crystal	space group	theory	mean atomic volume [Å³/atom]
Hf2TiS6	C2/m, no. 12	PBE+D3(BJ)	20.4